Calculated properties

[r²SCAN] AgAuGa4 in P4/mmm: Vzz at the Ag nucleus = -0.98 ×10²¹ V/m², (Vxx − Vyy)/Vzz at the Ag site = 0.00, Vzz at the Ga nucleus = -0.78 ×10²¹ V/m², (Vxx − Vyy)/Vzz at the Ga site = 0.97, modulus of the gallium nuclear quadrupole coupling e²Qq/h = 3.23 MHz, highest ν_NQR(Ga) = 1.85 MHz
[r²SCAN] sudburyite (palladium antimonide) in P63/mmc: average Bader volume of Pd = 18.5 Å^3, average Bader volume of Sb = 22.8 Å^3
[r²SCAN] Pd2AsTe in P-6m2: tellurium 5s occupation number per atom = 1.8, occupied Te 5s band center relative to the Fermi level = -12.03 eV, tellurium 5p occupation number per atom = 4.1, occupied Te 5p band center relative to the Fermi level = -4.00 eV
[r²SCAN] Tl3AcAs2O6 in P-3m1: calculated band gap = 3.07 eV
[r²SCAN] Sc2CuSi2 in C2/m: elastic modulus c11 = 193 GPa, elastic modulus c12 = 81.4 GPa, elastic modulus c13 = 59.1 GPa, elastic modulus c22 = 206 GPa, elastic modulus c23 = 66.7 GPa, elastic modulus c33 = 219 GPa
[r²SCAN] Sr2Rh2Ga in C2/c (remark: metallic, and in good metals electrons carry most of the heat): Pugh's ratio B/G = 2.46, speed of longitudinal sound waves = 4.00 km s⁻¹, transverse wave speed cT = 2.05 km s⁻¹, average speed of sound = 2.30 km s⁻¹, Debye temp. = 241 K, minimum lattice thermal conductivity κ_min = 0.56 W/(m K)
[r²SCAN] LaMgAg2 in R-3m: ⟨q_Bader⟩(La) = 1.42 e, ⟨q_Bader⟩(Mg) = 1.36 e, ⟨q_Bader⟩(Ag) = -1.39 e
[r²SCAN] Ti2Co3Ni3 in Pmmm: titanium 3d occupation number per atom = 3.0, occupied Ti 3d band center relative to the Fermi level = -2.71 eV, cobalt 3d occupation number per atom = 7.8, occupied Co 3d band center relative to the Fermi level = -2.24 eV, nickel 3d occupation number per atom = 8.8, occupied Ni 3d band center relative to the Fermi level = -2.32 eV
[r²SCAN+rVV10] Sn3As2Te6 in R-3m: energy above the hull (EAH) = 34 meV per atom, cohesion energy = 3.00 eV/atom, density ρ = 6.44 g/cc, formation energy per atom including spin-orbit coupling = -0.120 eV/atom
[r²SCAN] VCr4Mn5 in P4/mmm: interband part of Im ε(ω) at a photon energy of 0.5 eV = 15, interband part of Im ε(ω) at a photon energy of 0.75 eV = 6.9, interband part of Im ε(ω) at a photon energy of 1 eV = 8.2, interband part of Im ε(ω) at a photon energy of 1.25 eV = 13, interband part of Im ε(ω) at a photon energy of 1.5 eV = 17, interband part of Im ε(ω) at a photon energy of 2 eV = 13
[r²SCAN] Zr2W2C3 in C2/m: zirconium 4d occupation number per atom = 2.9, occupied Zr 4d band center relative to the Fermi level = -3.49 eV, tungsten 5d occupation number per atom = 4.8, occupied W 5d band center relative to the Fermi level = -3.71 eV, carbon 2p occupation number per atom = 3.3, occupied C 2p band center relative to the Fermi level = -4.51 eV
[r²SCAN + SOC] K2(H6TeO6)(NO3)2·2H2O in P21/c: magnitude of the valence-band spin splitting = 0.00 meV, valence-band spin-splitting coefficient α = 0.00 eV Å, energy separation of the spin-split conduction bands = 0.00 meV, coefficient α of the linear-in-k spin splitting in the conduction band = 0.00 eV Å
[r²SCAN] Y2Pd3ZnGa4 in P-4m2: gallium 4s occupation number per atom = 1.2, occupied Ga 4s band center relative to the Fermi level = -6.75 eV, gallium 4p occupation number per atom = 2.4, occupied Ga 4p band center relative to the Fermi level = -2.87 eV
[r²SCAN] Y3Zn2Ga7 in Cmmm: ΔHf = -0.55 eV/atom
[r²SCAN] strontium amide (Sr(NH2)2) in I41/amd: CBM effective mass = 0.47 m₀
[r²SCAN] Mn3Co4As in I4/mmm: intensity reflection coefficient at 450 nm = 55 %, intensity reflection coefficient at 550 nm = 50 %, intensity reflection coefficient at 633 nm = 42 %, intensity reflection coefficient at 650 nm = 41 %
[r²SCAN] La3Rh9GeB2 in P-3m1: ΔHf = -0.69 eV/atom
[r²SCAN shifted to the HSE06 gap] Sr4Nb2O9 in Immm: threshold energy for direct absorption of 1 per micrometer = 4.85 eV, calculated absorption onset energy minus bandgap = 0.50 eV, threshold energy for direct absorption of 10 per micrometer = 5.09 eV, linear absorption coefficient (direct transitions, 589 nm) = 0.00 per μm, limiting efficiency of a 0.5-micrometre-thick solar cell based on the direct absorption spectrum = 0.0 %
[r²SCAN+rVV10] Rb2EuI4 in Pbam: CBM effective mass = 0.53 m₀
[r²SCAN] BaRhCu in P-6m2: Vzz at the Ba nucleus = -13.4 ×10²¹ V/m², (Vxx − Vyy)/Vzz at the Ba site = 0.00, modulus of the barium nuclear quadrupole coupling e²Qq/h = 76.2 MHz, highest ν_NQR(Ba) = 38.1 MHz, Vzz at the Rh nucleus = -0.89 ×10²¹ V/m², (Vxx − Vyy)/Vzz at the Rh site = 0.00
[r²SCAN] Fe3Ni in Cmmm: saturation magnetization = 2.24 T, electron spin polarisation at εF = -63 %
[r²SCAN] MoNiPt14 in P4/mmm: ΔHf = -0.12 eV/atom
[r²SCAN] double perovskite Sr2TmSbO6: ΔHf = -2.99 eV/atom
[r²SCAN] AcZnGeI in R-3m: electronic band gap at the r2SCAN level without SOC = 0.60 eV